Calculated properties

Formula; System; Functional; Remark; Result
H-terminated Si(001)-(2×1) except at the reaction site; reaction H2O(g) → OH* + H* (dissociative adsorption) at neighbouring atoms of two dimers in one row (bare Si and bare Si), periodic surface cell, 2.36 nm²; transition-state theory on RPBE//r2SCAN+rVV10; r2SCAN+rVV10 missed its lab check on barriers; log10 of the number of barrier crossings per second per free site from the gas at 1 Torr, 1000 °C 3.8
OH-terminated α-cristobalite SiO2(101), 4.9 single SiOH/nm²; "reaction O-SiH(NMe2)2* + N2O → O-Si(NMe2)2(OH)* + N2 (oxidant's insertion; following O-H* + SiH(NMe2)3 → O-SiH(NMe2)2* + HNMe2; the grafted Si is bonded to one O of the surface), periodic surface cell, 1.63 nm²"; transition-state theory on rev-vdW-DF2//r2SCAN+rVV10; not checked against measurements; "log10 of the number of barrier crossings per second per free site from the gas at 1 Torr, 100 °C -18.0; log10 of the number of barrier crossings per second per free site from the gas at 1 Torr, 200 °C -13.5; log10 of the number of barrier crossings per second per free site from the gas at 1 Torr, 300 °C -10.5; log10 of the number of barrier crossings per second per free site from the gas at 1 Torr, 400 °C -8.4; lg(k/s⁻¹), adsorbed state → TS, at 100 °C -11.8; lg(k/s⁻¹), adsorbed state → TS, at 200 °C -6.7"
H-covered Si0.75Ge0.25(001)-2×1, strained to the lattice of Si (−1.0%); "reaction GeH4(g) + H* → GeH3* + H2(g) (exchange with a surface group; the molecule's Ge atom gives one of its own H atoms to the leaving group, and takes the surface's) at a surface Si atom, 2.36 nm² cell"; transition-state theory on ωB97M-V//r2SCAN+rVV10; "not checked against measurements; a higher saddle may lie on the way; one random arrangement of the alloy; other bonds change too"; "log10 of the number of barrier crossings per second per free site from the gas at 1 Torr, 400 °C -10.3; log10 of the number of barrier crossings per second per free site from the gas at 1 Torr, 600 °C -6.8; log10 of the number of barrier crossings per second per free site from the gas at 1 Torr, 800 °C -4.6; log10 of the number of barrier crossings per second per free site from the gas at 1 Torr, 1000 °C -3.0; lg(k/s⁻¹), adsorbed state → TS, at 400 °C -2.9; lg(k/s⁻¹), adsorbed state → TS, at 600 °C 0.9"
β-Si3N4(0001) bearing 6.0 NH2 groups and 6.0 NH groups per nm²; reaction N-H* + HfBr4 → N-HfBr3* + HBr (first ligand exchange), periodic surface cell, 1.50 nm²; transition-state theory on RPBE//r2SCAN+rVV10; "r2SCAN+rVV10 missed its lab check on barriers; a lower path may exist; the products lie above the transition state"; "log10 of the number of barrier crossings per second per free site from the gas at 1 Torr, 100 °C -15.4; log10 of the number of barrier crossings per second per free site from the gas at 1 Torr, 200 °C -12.3; log10 of the number of barrier crossings per second per free site from the gas at 1 Torr, 300 °C -10.3; log10 of the number of barrier crossings per second per free site from the gas at 1 Torr, 400 °C -8.9"
otherwise H-saturated 4H-SiC(000-1); "reaction N2(g) → N2* (addition to dangling bonds; one N atom bonds to each site) at two neighbouring top atoms (bare C and bare C), periodic surface cell, 0.98 nm²"; transition-state theory on r2SCAN+rVV10; "this method missed its lab check on barriers; a spin crossing wasn't calculated; its electronic state is in doubt"; "log10 of the number of barrier crossings per second per free site from the gas at 1 Torr, 1100 °C 1.3; log10 of the number of barrier crossings per second per free site from the gas at 1 Torr, 1350 °C 1.7; log10 of the number of barrier crossings per second per free site from the gas at 1 Torr, 1600 °C 2.0"
otherwise clean GaP(001)-2×4 with mixed dimers; "reaction PH3(g) + CH3* → PH2* + CH4(g) (exchange with a surface group; the molecule's H atom bonds to the surface group's C atom, and the rest of the molecule stays on the surface) at a surface Ga atom, a neighbouring P bears H, 2.36 nm² cell"; transition-state theory on RPBE//r2SCAN+rVV10; not checked against measurements; "log10 of the number of barrier crossings per second per free site from the gas at 1 Torr, 400 °C -11.2; log10 of the number of barrier crossings per second per free site from the gas at 1 Torr, 550 °C -8.7; log10 of the number of barrier crossings per second per free site from the gas at 1 Torr, 700 °C -7.0"
clean Si(001)-2×1 with one Sn atom just underneath the site; reaction SiH2Cl2(g) → SiHCl2* + H* (dissociative adsorption) at the two atoms of one dimer (bare Si and bare Si), periodic surface cell, 2.36 nm²; transition-state theory on RPBE//r2SCAN+rVV10; r2SCAN+rVV10 missed its lab check on barriers; "log10 of the number of barrier crossings per second per free site from the gas at 1 Torr, 400 °C -2.1; log10 of the number of barrier crossings per second per free site from the gas at 1 Torr, 600 °C -1.3; log10 of the number of barrier crossings per second per free site from the gas at 1 Torr, 800 °C -0.7; log10 of the number of barrier crossings per second per free site from the gas at 1 Torr, 1000 °C -0.3"
(110)-oriented rutile TiO2 with a bare surface; etch step CH3F(g) → CH3 (on 1 O) + F (on 1 Ti) (CH3F breaking its C-F bond), 1.15 nm^2 surface supercell; transition-state theory on HSE06-D3(BJ)//r2SCAN+rVV10; "not checked against measurements; sensitive to the slab's thickness"; "common logarithm of the reaction frequency per free site in s⁻¹ at 25 °C, gas supplied at 1 Torr -21.2; common logarithm of the reaction frequency per free site in s⁻¹ at 250 °C, gas supplied at 1 Torr -11.5; common logarithm of the reaction frequency per free site in s⁻¹ at 600 °C, gas supplied at 1 Torr -6.0; log10 of the rate coefficient in s⁻¹ for crossing the activation barrier from the adsorbed state, 25 °C -21.1; log10 of the rate coefficient in s⁻¹ for crossing the activation barrier from the adsorbed state, 250 °C -7.0; log10 of the rate coefficient in s⁻¹ for crossing the activation barrier from the adsorbed state, 600 °C 0.6"